Simulation summary

formula & symmetry & case & theory & remark & result \\
\hline
Y2AgCd & P4/mmm & +2.4% biaxial strain in the (001) plane & BLYP & - & electronic density of states near the Fermi level (within about 0.2 eV) 1.015 states/eV per atom; Fermi velocity averaged over the Fermi surface 2.750 10⁵ m/s; mean biaxial stress (tension positive) 1.606 GPa \\
Ca$_{2}$ZnSb$_{2}$ & C2/m & (010) biaxial strain, ε = -1% & r²SCAN & - & electronic density of states near the Fermi level (within about 0.2 eV) 0.072 states/eV per atom; elastic strain energy 1.495 meV atom⁻¹; mean biaxial stress (tension positive) -0.854 GPa \\
NpCo2Ge2 & I4/mmm & - & r²SCAN & doubtful: the cell isn't fully relaxed & electronic density of states near the Fermi level (within about 0.2 eV) 0.746 states/eV per atom; spin polarization near E$_{F}$ 29.42 %; maximum site-projected spin moment 3.674 μB \\
Lu$_{4}$GeAsSe$_{2}$ & P2/m & - & vdW-DF-C09 & - & electronic density of states near the Fermi level (within about 0.2 eV) 0.210 states/eV per atom \\